Computed values

Calculations on ZrPtS₄ (P2/m) (ε = -4.5% along [010], all other strain components zero) with GW (G0W0@PBE) yield a computed band gap of 1.02 eV.
With DFT (PBEsol), we obtain for NbZr2O6 (Immm) (at 4 GPa) a computed band gap of 0.00 eV.